crystal	symmetry	functional	result
Ca5Y3Mn3Ti5O24	P1	r²SCAN+U	theoretical density 4.64 g/cm³; ΔE vs. competing phases 15 meV per atom
Ti3Te2	I4/mmm	r²SCAN+rVV10	theoretical density 6.01 g/cm³; ΔE vs. competing phases 76 meV per atom; cohesive energy (E_coh) 4.59 eV/atom; DOS at EF 0.68 per eV per atom
tetragonal niobium vanadium germanide (Nb4VGe3)	I4/mcm, No. 140	DFT-r2SCAN	theoretical density 8.29 g/cm³; ΔE vs. competing phases -7 meV per atom; cohesive energy (E_coh) 5.80 eV/atom; DOS at EF 0.34 per eV per atom
monoclinic strontium lanthanum bismuth oxide (Sr2LaBiO6)	P2_1/c, No. 14	DFT-r2SCAN	theoretical density 6.47 g/cm³; ΔE vs. competing phases -16 meV per atom; cohesive energy (E_coh) 5.28 eV/atom